{"formula": "BiSbSe₃", "case": "two-dimensional structure, +0.75% biaxial strain in its plane", "xc": "r2SCAN+D4", "strain energy [meV/atom]": 0.887, "mean in-plane 2D stress (positive = tensile) [N/m]": 0.716}
{"formula": "trigonal ordered W₀.₅Mo₀.₅S₂", "sg": "P3̄m1", "case": "+0.5% biaxial strain in the (0001) plane", "xc": "r2SCAN+D3(BJ)+SOC", "strain energy [meV/atom]": 0.839, "avg. in-plane stress (+ = tension) [GPa]": 1.486}
{"formula": "orthorhombic AlGaIn₂As₄", "sg": "Pmm2", "case": "+0.5% biaxial strain in the (100) plane", "xc": "PBE", "strain energy [meV/atom]": 0.388, "avg. in-plane stress (+ = tension) [GPa]": 0.469}
{"formula": "tetragonal ordered Cd₀.₂Zn₀.₈Se", "sg": "I4̄m2", "case": "+2.4% biaxial strain in the (001) plane, other dimensions held", "xc": "Stillinger-Weber (force field)", "strain energy [meV/atom]": 12.46, "avg. in-plane stress (+ = tension) [GPa]": 3.409}